1. amorphous Si3N4 with 4.3 F and 4.3 NH per nm², RuO4 adsorbed, 1.16 nm² cell: r2SCAN+rVV10 (remark: one patch of a glass that a learned potential made; the slab has a lower form) Δμ per cell on adsorption (positive for positive end outward) 0.00 e Å, ZPE correction to the adsorption energy 0.01 eV, molar entropy of adsorption (harmonic) at 250 °C and 1 bar -137 J/(mol K)
2. methylated amorphous SiO2 (a model of SiOCH), with 2.8 Si-CH3 and 1.4 OH per nm², p-toluidine adsorbed, 1.45 nm² cell: r2SCAN+rVV10 (remark: one patch of a glass that a learned potential made; the slab may have a lower form) Δμ per cell on adsorption (positive for positive end outward) 0.08 e Å, ZPE correction to the adsorption energy 0.07 eV, molar entropy of adsorption (harmonic) at 250 °C and 1 bar -195 J/(mol K)
3. bare Ru(0001), 3-hexyne adsorbed, 1.01 nm² cell: r2SCAN+rVV10 Δμ per cell on adsorption (positive for positive end outward) 0.55 e Å, Δφ on adsorption -0.99 eV, ZPE correction to the adsorption energy -0.04 eV, molar entropy of adsorption (harmonic) at 250 °C and 1 bar -203 J/(mol K)
4. clean W(110), H2 adsorbed on a full inhibitor layer of pyridine (bound by pyridine → C5H4N* + ½ H2; 4.7 per nm²), surface cell area 1.48 nm²: r2SCAN+rVV10 Δμ per cell on adsorption (positive for positive end outward) -0.01 e Å, Δφ on adsorption 0.02 eV, ZPE correction to the adsorption energy 0.05 eV
5. a-Al2O3 with an OH site density of 7.2 sites/nm², bis(cyclopentadienyl)cobalt adsorbed, surface cell area 1.11 nm²: r2SCAN+rVV10 (remark: one patch of a glass that a learned potential made; the slab has a lower form) Δμ per cell on adsorption (positive for positive end outward) 0.12 e Å, ZPE correction to the adsorption energy 0.05 eV, molar entropy of adsorption (harmonic) at 250 °C and 1 bar -171 J/(mol K)